Computed values

RuNiSe4 (space group P21/c); r²SCAN; average phonon frequency 182 cm⁻¹; Debye temperature Θ_D based on the mean phonon frequency ⟨ω⟩ 350 K; maximum phonon gap width Δω_max 0 cm⁻¹; ZPE 33.9 meV per atom; heat capacity per unit mass at constant volume and 298 K 0.294 kJ/(kg K)
CrDyTeO6 (space group P-31c); r2SCAN+U; average phonon frequency of the Dy atoms 124 cm⁻¹; average phonon frequency of the Cr atoms 333 cm⁻¹; average phonon frequency of the Te atoms 263 cm⁻¹; average phonon frequency of the O atoms 472 cm⁻¹
GaLaOS2 (space group Pca21); r²SCAN; average phonon frequency of the La atoms 130 cm⁻¹; average phonon frequency of the Ga atoms 183 cm⁻¹; average phonon frequency of the O atoms 360 cm⁻¹; average phonon frequency of the S atoms 247 cm⁻¹
Cr2Te2BrCl (space group Pmm2); r2SCAN+rVV10; average phonon frequency of the Cr atoms 204 cm⁻¹; average phonon frequency of the Te atoms 115 cm⁻¹; average phonon frequency of the Br atoms 112 cm⁻¹; average phonon frequency of the Cl atoms 170 cm⁻¹
stannite HgCu2GeS4; r²SCAN; average phonon frequency of the Cu atoms 112 cm⁻¹; average phonon frequency of the Hg atoms 57 cm⁻¹; average phonon frequency of the Ge atoms 200 cm⁻¹; average phonon frequency of the S atoms 264 cm⁻¹
MnLaF5 (space group C2/c); r2SCAN+U; average phonon frequency of the La atoms 141 cm⁻¹; average phonon frequency of the Mn atoms 209 cm⁻¹; average phonon frequency of the F atoms 233 cm⁻¹
ε-cobalt monosilicide; r²SCAN; average phonon frequency 291 cm⁻¹; Debye temperature Θ_D based on the mean phonon frequency ⟨ω⟩ 559 K; maximum phonon gap width Δω_max 0 cm⁻¹; ZPE 54.2 meV per atom; heat capacity per unit mass at constant volume and 298 K 0.483 kJ/(kg K); vs expt.: Debye temperature = 625 K (B20, from elastic constants)
SnZnCuAgTe4 (space group I-4); r2SCAN+rVV10; average phonon frequency of the Ag atoms 85 cm⁻¹; average phonon frequency of the Cu atoms 129 cm⁻¹; average phonon frequency of the Zn atoms 130 cm⁻¹; average phonon frequency of the Sn atoms 126 cm⁻¹; average phonon frequency of the Te atoms 112 cm⁻¹